monoclinic ZrO2, substitutional technetium on the zirconium site (TcZr), spin-polarized, total moment 1 μB at charge state -2 and 2 μB at charge state -3 by HISS (remark: the spin is unsure; a lower electronic state was found; one charge is never the lowest (negative U); such values missed their lab check) -> vertical photoionization energy for electron emission from charge state -3 2.27 eV
α-BeO, substitutional boron on the beryllium site (BBe), overall spin moment 0 μB when the defect charge is -3, 1 μB when it is -4, metastable arrangement when it is -4 by HISS (remark: the same atoms are lower as another defect; an unsure charge correction; such values missed their lab check) -> vertical photoionization energy for electron emission from charge state -4 3.22 eV, vertical optical emission energy, defect to valence band, charge -4 before capture 7.62 eV
rutile GeO2 [P4_2/mnm], substitutional technetium on the germanium site (TcGe), spin-polarized, total moment 3 μB at charge state 0 and 2 μB at charge state -1 by HSE06 (remark: such energies were too low in their lab check) -> vertical photoionization energy for electron emission from charge state -1 0.93 eV, vertical optical emission energy, defect to valence band, charge -1 before capture 2.84 eV
corundum (Al2O3), hydrogen–gallium complex (H(i)–Ga(Al)), overall spin moment 0 μB when the defect charge is +1, 1 μB when it is 0, metastable arrangement when it is +1 by r2SCAN (remark: one charge is never the lowest (negative U); such energies were too low in their lab check) -> vertical photoionization energy for electron emission from charge state 0 6.15 eV, vertical optical emission energy, defect to valence band, charge 0 before capture 1.01 eV
diamond cubic Si, fluorine–selenium complex (F(i)–Se(Si)), spin-polarized, total moment 0 μB at charge state +1 and 1 μB at charge state 0 by r2SCAN (remark: it has rearranged away from the named sites; depends on the cell's size; such energies were too low in their lab check) -> vertical photoionization energy for electron emission from charge state 0 0.06 eV, vertical optical emission energy, defect to valence band, charge 0 before capture 0.71 eV, vertical excitation energy from the VBM to the defect level, initial charge state +1 0.74 eV
anatase TiO2, substitutional zinc on the titanium site (ZnTi), spin-polarized, total moment 2 μB at charge state +2 and 1 μB at charge state +1 by HSE06 (remark: the same atoms are lower as another defect; the host also self-traps holes; such energies were too low in their lab check) -> vertical excitation energy from the VBM to the defect level, initial charge state +2 2.03 eV
monoclinic HfO2 [P2_1/c], oxygen–hafnium divacancy (VO–VHf), 3-fold Hf-coordinated O site, mean distance 2.08 Å, total magnetic moment 0 μB for q = -2 and 1 μB for q = -3, metastable configuration for q = -2 by HISS (remark: such values missed their lab check) -> vertical photoionization energy for electron emission from charge state -3 2.27 eV
monoclinic Ga2O3, vacancy–nitrogen complex (VGa–NO), with the Ga site 4-coordinated by O (⟨d⟩ = 1.84 Å) and the O site 3-coordinated by Ga (⟨d⟩ = 1.87 Å), net spin moment 2 μ_B at q = 0, 1 μ_B at q = -1 by HISS (remark: one charge is never the lowest (negative U); such values missed their lab check) -> vertical photoionization energy for electron emission from charge state -1 3.55 eV
4H-SiC [P6_3mc], pair made of interstitial hydrogen and substitutional vanadium on the silicon site, at the h site of Si, total magnetic moment 2 μ_B for q = 0 and 1 μ_B for q = -1, metastable configuration for q = 0 by DD-r2SCAN (remark: a lower electronic state was found; such values missed their lab check) -> vertical photoionization energy for electron emission from charge state -1 3.10 eV, vertical optical emission energy, defect to valence band, charge -1 before capture 0.41 eV
InGaZnO4 [P2/m], N on O's site next to Zn on Ga's site, with its cations ordered, on the O site with 1 Ga + 3 In neighbours at a mean 2.15 Å, net spin 1 μB at charge +3 and 2 μB at charge +2, in a metastable form at charge +2 by DD-r2SCAN (remark: it has rearranged away from the named sites; an unsure charge correction; such values missed their lab check) -> vertical photoionization energy for electron emission from charge state +2 1.84 eV, vertical optical emission energy, defect to valence band, charge +2 before capture 2.24 eV
beta-Si3N4 [P63/m], Tc on Si's site, net spin 0 μB at charge -3 and 1 μB at charge -4, in a metastable form at charge -4 by HSE06 (remark: one charge is never the lowest (negative U); an unsure charge correction; such energies were too low in their lab check) -> vertical photoionization energy for electron emission from charge state -4 1.23 eV, vertical optical emission energy, defect to valence band, charge -4 before capture 4.54 eV
hexagonal La2O3 [P-3m1], Fe on La's site, net spin 6 μB at charge +3 and 7 μB at charge +2, in a metastable form at charge +3 by DD-r2SCAN (remark: the same atoms are lower as another defect; may be a broken-symmetry spin state; the host also self-traps holes; such values missed their lab check) -> vertical excitation energy from the VBM to the defect level, initial charge state +3 2.08 eV